Simulation summary

| crystal | case | method | remark | activation energy Ea referenced to the adsorbed state [eV] |
|---|---|---|---|---|
| bare TiN(100) | reaction [C8H17S]* + Mo(CO)6 → [C8H17S]Mo(CO)5* + CO at a full inhibitor layer of 1-octanethiol (bound by OctSH → C8H17S* + ½ H2; 5.6 per nm²), less one molecule per cell,, 1.78 nm² cell | rev-vdW-DF2//r2SCAN+rVV10 | not checked against measurements; from a constrained structure, not a true saddle; its electronic state is in doubt; the reference layer relaxed to a lower form | 3.48 |
| F-terminated amorphous HfO2 (6.7 F nm⁻²) | reaction HfCl4 → HfCl3* + Cl*, supercell area of 1.19 nm² | r2SCAN+rVV10 | this method missed its lab check on barriers; a lower path may exist; an unconfirmed saddle; includes a rearrangement of the surface; one patch of a glass that a learned potential made; the saddle may be that of another motion; the slab has a lower form | 0.52 |